First-principles data

Within GGA-PBEsol, Sc4FePd2Zn (R-3m) is found to have a DOS within ~0.2 eV of E_F of 0.597 states/eV per atom, a polycrystalline shear modulus in the Voigt-Reuss-Hill approximation of 44.60 GPa, an E_Hill of 118.2 GPa, a second-order elastic constant C11 of 172.2 GPa, a second-order elastic constant C12 of 90.10 GPa and a second-order elastic constant C13 of 78.74 GPa.